Calculated properties

r2SCAN run on Zr2CaN3 in P-3m1, trigonal finished: polarised reflectance contrast ΔR at 633 nm = 32 points, avg. imaginary dielectric constant from band-to-band transitions (800–2500 nm) = 10.7, average C_abs/V of a small sphere in water (λ = 700–1350 nm) = 22.5 μm² per μm³, average C_abs/V of a small sphere in water (λ = 400–700 nm) = 13.6 μm² per μm³
r2SCAN+rVV10 run on MnYTe4 in P4/nmm, tetragonal finished: polarised reflectance contrast ΔR at 633 nm = 25 points
r2SCAN+rVV10 run on Ta2SnIn2O6 in C2/m, monoclinic finished: polarised reflectance contrast ΔR at 633 nm = 66 points
r2SCAN run on Y2BiThO4 in P4/mmm finished: polarised reflectance contrast ΔR at 633 nm = 28 points, CIELAB a* − b* = 43
r2SCAN run on GaPtMg2 in F-43m, cubic finished: polarised reflectance contrast ΔR at 633 nm = 0 points
r2SCAN+rVV10 run on Ag3Rb10O4 in R-3m, rhombohedral finished: polarised reflectance contrast ΔR at 633 nm = 36 points
r2SCAN run on In3O4 in Fd-3m, cubic finished: polarised reflectance contrast ΔR at 633 nm = 0 points, avg. imaginary dielectric constant from band-to-band transitions (800–2500 nm) = 2.0, average C_abs/V of a small sphere in water (λ = 700–1350 nm) = 31.1 μm² per μm³, average C_abs/V of a small sphere in water (λ = 400–700 nm) = 12.4 μm² per μm³
r2SCAN run on W2FeO6 in Immm, orthorhombic, wavelength: 633, thickness: 10 finished: polarised reflectance contrast ΔR at 633 nm = 31 points, average C_abs/V of a small sphere in water (λ = 400–700 nm) = 24.7 μm² per μm³, average C_abs/V of a small sphere in water (λ = 700–1350 nm) = 26.5 μm² per μm³, avg. imaginary dielectric constant from band-to-band transitions (800–2500 nm) = 8.0
r2SCAN+rVV10 run on NaCl-type InTe finished: polarised reflectance contrast ΔR at 633 nm = 0 points
r2SCAN run on SnIn3O6 in Ia-3, cubic finished: polarised reflectance contrast ΔR at 633 nm = 0 points, avg. imaginary dielectric constant from band-to-band transitions (800–2500 nm) = 1.9, average C_abs/V of a small sphere in water (λ = 700–1350 nm) = 40.1 μm² per μm³, average C_abs/V of a small sphere in water (λ = 400–700 nm) = 2.8 μm² per μm³
r2SCAN run on InBi6Ba7O21 in R-3, rhombohedral finished: polarised reflectance contrast ΔR at 633 nm = 2 points, avg. imaginary dielectric constant from band-to-band transitions (800–2500 nm) = 5.8, average C_abs/V of a small sphere in water (λ = 700–1350 nm) = 32.4 μm² per μm³, average C_abs/V of a small sphere in water (λ = 400–700 nm) = 6.8 μm² per μm³
r2SCAN+rVV10 run on BaLiTe2 in P4/nmm, tetragonal finished: polarised reflectance contrast ΔR at 633 nm = 25 points, CIELAB a* − b* = 29
r2SCAN run on Bi2Ca11O11 in C2/m, monoclinic finished: polarised reflectance contrast ΔR at 633 nm = 56 points
r2SCAN run on AlSb2O6 in P42/mnm, tetragonal finished: polarised reflectance contrast ΔR at 633 nm = 0 points, avg. imaginary dielectric constant from band-to-band transitions (800–2500 nm) = 1.0, average C_abs/V of a small sphere in water (λ = 700–1350 nm) = 24.3 μm² per μm³, average C_abs/V of a small sphere in water (λ = 400–700 nm) = 1.4 μm² per μm³
r2SCAN run on WTiMg3N5 in Cm, monoclinic finished: polarised reflectance contrast ΔR at 633 nm = 17 points, avg. imaginary dielectric constant from band-to-band transitions (800–2500 nm) = 4.1, average C_abs/V of a small sphere in water (λ = 700–1350 nm) = 10.2 μm² per μm³, average C_abs/V of a small sphere in water (λ = 400–700 nm) = 5.5 μm² per μm³
r2SCAN run on Tl2NbS2 in P63/mmc finished: polarised reflectance contrast ΔR at 633 nm = 42 points
r2SCAN run on AlMgBi2La2Sr5O9 in Cmmm, orthorhombic finished: polarised reflectance contrast ΔR at 633 nm = 31 points, avg. imaginary dielectric constant from band-to-band transitions (800–2500 nm) = 0.8, average C_abs/V of a small sphere in water (λ = 700–1350 nm) = 33.6 μm² per μm³, average C_abs/V of a small sphere in water (λ = 400–700 nm) = 4.2 μm² per μm³
r2SCAN run on NiSrH3 in Pm-3m, cubic finished: polarised reflectance contrast ΔR at 633 nm = 0 points, avg. imaginary dielectric constant from band-to-band transitions (800–2500 nm) = 1.6, average C_abs/V of a small sphere in water (λ = 700–1350 nm) = 37.0 μm² per μm³, average C_abs/V of a small sphere in water (λ = 400–700 nm) = 14.3 μm² per μm³
r2SCAN run on WNb2O6 in P42/mnm, tetragonal finished: polarised reflectance contrast ΔR at 633 nm = 46 points
r2SCAN run on δ-HfN finished: polarised reflectance contrast ΔR at 633 nm = 0 points
PBEsol run on Zn3Cu2Li19Si8 in P-4, tetragonal, wavelength: 633, thickness: 10 finished: polarised reflectance contrast ΔR at 633 nm = 0 points, average C_abs/V of a small sphere in water (λ = 400–700 nm) = 6.9 μm² per μm³, average C_abs/V of a small sphere in water (λ = 700–1350 nm) = 20.9 μm² per μm³, avg. imaginary dielectric constant from band-to-band transitions (800–2500 nm) = 9.5
r2SCAN run on LuCa2S3 in P-3m1, trigonal finished: polarised reflectance contrast ΔR at 633 nm = 24 points, avg. imaginary dielectric constant from band-to-band transitions (800–2500 nm) = 6.7, average C_abs/V of a small sphere in water (λ = 700–1350 nm) = 32.5 μm² per μm³, average C_abs/V of a small sphere in water (λ = 400–700 nm) = 9.0 μm² per μm³
r2SCAN run on AlBe12B6 in C2/m, monoclinic finished: polarised reflectance contrast ΔR at 633 nm = 3 points, CIELAB a* − b* = -98